Calculated properties

According to MGGAC, Mg2Sc2S2Se3 (P-3m1) has an effective mass of electrons of 4.20 m_e.

At the DFT-r2SCAN level, Br4CoF4Ni3 (Cm, no. 8) (remark: not the ground state; doubtful: it includes the strain energy of another functional's geometry) shows an enthalpy of mixing ΔH_mix from the P21/m end members CoFBr and NiFBr of 2.084 meV atom⁻¹.

At the DFT-r2SCAN level, HfO6PtSr2 (C2/m, no. 12) (+3% biaxial strain in the (001) plane) shows a frequency of the lowest Γ-point optical mode (negative values denote imaginary frequencies) of 22.08 cm^-1, an average high-frequency dielectric constant of 5.175 and a static refractive index n(0) averaged over directions of 2.275.

At the rVV10 level, RhClI2 (C2/m) shows an average volume per atom of 30.2 Å3/atom.

According to DFT-PBEsol, ordered Ba0.8Sr0.2O (I4/m, no. 87) (+1.12% shear strain between [110] and [001]) (remark: without LO-TO splitting) has a top zone-centre optical mode of 301 cm^-1.

According to DFT-r2SCAN, TaTiNb4Si4 (P4/m) (+1% biaxial strain in the (001) plane) (remark: without LO-TO splitting) has a top zone-centre optical mode of 472 cm^-1.

According to DFT-HSE06, Au4Ba2GaIn2Zn (C222, no. 21) (+2% biaxial strain in the (001) plane) has a computed band gap Eg of 0.00 eV.

According to r²SCAN+D3(BJ), Hf3S2SeTe3 (R3, no. 146) (-3% biaxial strain in the (0001) plane) has a strain perpendicular to the (0001) plane of 1.477 %.

At the DFT-HSE06 level, ordered Cd0.4Zn0.6O (Cm, no. 8) (+1.2% uniaxial strain along [100]) shows a frequency of the lowest Γ-point optical mode (negative values denote imaginary frequencies) of 64.59 cm^-1.

At the DFT-PBEsol level, C2Fe2La (I4/mmm, no. 139) (remark: without LO-TO splitting) shows a top zone-centre optical mode of 610 cm^-1.

At the DFT-r2SCAN level, AlCo4Ti (F-43m, no. 216) (remark: doubtful: two programs disagree under PBEsol) shows a N(E) within ~0.2 eV of EF of 1.062 states/eV per atom and a largest atomic spin magnetic moment of 1.625 μ_B.

According to DFT-HSE06, AlNb2W (Fm-3m, no. 225) (remark: doubtful: the cell is unstable against strain in DFT) has an elastic modulus C11 of 183.7 GPa, an elastic modulus C12 of 210.9 GPa and an elastic modulus C44 of 82.42 GPa.